Computed values

Experiment gives Cr3Ga (Pm-3n) a = 4.645 Å (Cr3Si type). Calculations on A15 Cr3Ga with r2SCAN+D4 yield a lattice parameter a of 4.834 Å. With vdW-DF3-opt2, we obtain for GdFeO3 perovskite a modulus of elasticity in shear (isotropic) of 72.0 GPa, a tensile modulus (isotropic) of 190 GPa, an isotropic transverse contraction ratio of 0.319, an elastic tensor component C11 of 264 GPa, an elastic tensor component C12 of 144 GPa and an elastic tensor component C13 of 135 GPa.